DFT results

low-density amorphous InGaZnO4 (4.75 g/cm³), O atom (bonded to 2 In and 1 Ga; 3.03 Å from the defect) at interstitial H (charge -1; as H on metal; nearest metals In at 1.9 Å, In at 1.9 Å, Ga at 3.2 Å, Ga at 3.2 Å and Zn at 3.3 Å)
functional: r2SCAN
remark: not checked against measurements; a learned potential made the glass; usually not the lowest form at this charge; includes a lasting rearrangement of the glass; without the cell's charged background, about 0.2 eV higher per unit of positive charge; with the core hole its sign may differ
O 1s binding energy shift without final-state effects, relative to the O average in the defect-free film: -0.27 eV
initial-state ΔBE(O 1s) vs. the same atom without the defect: -0.10 eV